DFT-r2SCAN gives ordered Ta₀.₅Nb₀.₅Pd₃ (P6̄m2, hexagonal) (-1% biaxial strain in the (11-20) plane) a N(E) within ~0.2 eV of E_F of 0.500 states/eV per atom, a strain energy per atom of 3.790 meV per atom and a mean in-plane normal stress in the tension-positive convention of -3.978 GPa.
rMS-RPBEl gives Y3Pd2Al7 (R-3m) (+2% uniaxial strain along [0001]) a volume of 19.3 Å³/atom.
DFT-r2SCAN gives KAlSeTe (P222₁, orthorhombic) an enthalpy of formation of -1.11 eV/atom.
revTPSS predicts that NiZn₂In (P6₃/mmc, hexagonal) has a calculated electronic band gap of 0.00 eV.
DFT-HSE06 predicts that MnZn₂WO₆ (P1, triclinic) (spins parallel) has a calculated electronic band gap of 2.17 eV.
DFT-HSE06 gives Fe₉Al₈In₄ (P1, triclinic) (+2.25% biaxial strain in the (100) plane, other dimensions held) a calculated electronic band gap of 0.00 eV.
DD-RSH-CAM gives CaZnPH (P6₃mc, hexagonal) a calculated electronic band gap of 1.73 eV.
DFT-PBEsol gives NaLi₂AcP₂ (P3̄m1, trigonal) (+0.8% uniaxial strain along [0001]) an optical absorption threshold at 10 per micron of 1.414 eV, a 589 nm reflectivity of 37.72 %, a n at 589 nm of 3.660, an Im(ñ) at 589 nm of 1.338, a n at 193 nm of 1.077 and an Im(ñ) at 193 nm of 2.286.
DFT-PBEsol predicts that Ta5VPtSb (Pmm2) has a N(E) within ~0.2 eV of E_F of 1.276 states/eV per atom, a spin polarization near the Fermi level of 1.71 %, a Voigt–Reuss–Hill shear modulus of 64.82 GPa, an E_Hill of 176.6 GPa, a largest atomic spin magnetic moment of 0.597 μB and a ν (Hill average) of 0.362.
DFT-PBEsol gives GdSc₂ZnN (P4/mmm, tetragonal) an enthalpy of formation of -0.94 eV/atom.
DFT-r2SCAN gives Ag₃Pd₃Sn₂ (R3m, rhombohedral) a ρ_calc of 10.60 g/cm^3, a mean nearest-neighbor separation of 2.780 angstrom, a lattice constant a of 4.598 angstrom, a c-axis lattice parameter of 22.60 angstrom and a mean first-shell distance at the Pd site of 2.958 angstrom.
DFT-PBEsol predicts that CrCo₃ (I4/mmm, tetragonal) (-0.5% biaxial strain in the (001) plane) (remark: doubtful) has a net magnetic moment μ of 0.38 μ_B/atom.
r²SCAN+D3(BJ) gives Zn₄SbP₃Cl₄ (Cm, monoclinic) a volume of 23.0 Å³/atom.
BEEF-vdW predicts that Sr₃Zn₂Sn₂ (Immm, orthorhombic) (-3% biaxial strain in the (001) plane) has a N(E) within ~0.2 eV of E_F of 0.678 states/eV per atom, a strain energy per atom of 12.54 meV per atom and a mean in-plane normal stress in the tension-positive convention of -1.947 GPa.
PET-OMat-S (machine-learned potential) gives TiPt8 (I4/mmm) (+0.5% uniaxial strain along [001]) a strain energy per atom of 0.164 meV per atom and a uniaxial normal stress (compression negative) of 0.666 GPa.
DFT-HSE06 gives LaBiIn₂O₆ (Pmn2₁, orthorhombic) an optical absorption threshold at 10 per micron of 4.550 eV, a 589 nm reflectivity of 15.91 %, a n at 589 nm of 2.327, an Im(ñ) at 589 nm of 0.000, a n at 193 nm of 2.568 and an Im(ñ) at 193 nm of 1.286.
DFT-PBEsol gives Rh₃Ni₇ (C2/m, monoclinic) (-2% biaxial strain in the (100) plane) a lattice constant a of 13.12 angstrom, a length of lattice vector b of 3.506 angstrom, a c-axis lattice parameter of 4.958 angstrom, a ρ_calc of 10.68 g/cm^3, a mean nearest-neighbor separation of 2.464 angstrom and a distance from rhodium to the closest atom in its first coordination shell of 2.443 angstrom.
r²SCAN+rVV10 gives TiMoS2Te2 (P-6m2) (+2.25% biaxial strain in the (0001) plane) a calculated electronic band gap of 0.00 eV.
DFT-r2SCAN gives La₄SnAsTe₂ (P2/m, monoclinic) a K_0 of 56 GPa.
HLE17 predicts that BeCdZnSe₃ (Imm2, orthorhombic) has a m_h* (harmonic average over directions) of 0.423 m₀.
sX-LDA predicts that Na₃VTe₄ (R3m, rhombohedral) (at 3 GPa) has a volume of 26.0 Å³/atom.
DFT-r2SCAN predicts that CoCu₃Al₄ (P4/mmm, tetragonal) has a N(E) within ~0.2 eV of E_F of 0.198 states/eV per atom, a spin polarization near the Fermi level of 14.79 % and a largest atomic spin magnetic moment of 0.830 μB.
DFT-r2SCAN gives PtNiSi₂ (Pm, monoclinic) (-1.6% biaxial strain in the (001) plane) a N(E) within ~0.4 eV of E_F of 0.287 states/eV per atom, a strain energy per atom of 6.709 meV per atom and a mean in-plane normal stress in the tension-positive convention of -4.972 GPa.
DFT-r2SCAN predicts that ScZr₅Co₆ (Immm, orthorhombic) (spins ferromagnetic) has a N(E) within ~0.4 eV of E_F of 0.502 states/eV per atom, a spin polarization near the Fermi level of 56.43 % and a largest atomic spin magnetic moment of 1.349 μB.
MACE-MPA-0 (machine-learned potential) gives YCdAsO (P4/nmm, tetragonal) a volume of 19.1 Å³/atom.
CHGNet 0.3.0 (machine-learned potential) gives K₂Li₂MoO₄ (C2/m, monoclinic) a Voigt–Reuss–Hill shear modulus of 26.72 GPa, an E_Hill of 67.16 GPa, a ν (Hill average) of 0.257, an aggregate compressional wave velocity V_P of 4.960 km/s, a transverse wave speed c_T in a polycrystalline solid of 2.837 km/s and a θ_D^el of 389.3 K.
DFT-r2SCAN predicts that BaIrF₆ (R3̄m, rhombohedral) (-1.5% uniaxial strain along [11-20]) has a net magnetic moment μ of 0.12 μ_B/atom.
HLE17 predicts that Zr₂Ti₄GeAs₂ (Amm2, orthorhombic) (+3% biaxial strain in the (001) plane, other dimensions held) has a N(E) within ~0.2 eV of E_F of 0.592 states/eV per atom.
DFT-HSE06 gives Sr₂ZrPt₃Sb₄ (P4̄m2, tetragonal) (-2.4% biaxial strain in the (001) plane) a N(E) within ~0.2 eV of E_F of 0.390 states/eV per atom.
M11 gives Pb₃ZnSSe₃ (Amm2, orthorhombic) a calculated E_g (direct) of 5.332 eV.
DFT-PBEsol predicts that Cd2InSbO6 (R3) (on the lattice of Mg2InSbO6) has a Voigt–Reuss–Hill shear modulus of 64.24 GPa, an E_Hill of 178.4 GPa, a second-order elastic constant C11 of 403.6 GPa, a second-order elastic constant C12 of 286.4 GPa and a second-order elastic constant C13 of 218.3 GPa.
PET-OMat-S (machine-learned potential) predicts that FeMo (Pm3̄m, cubic) has an enthalpy of formation of 0.17 eV/atom.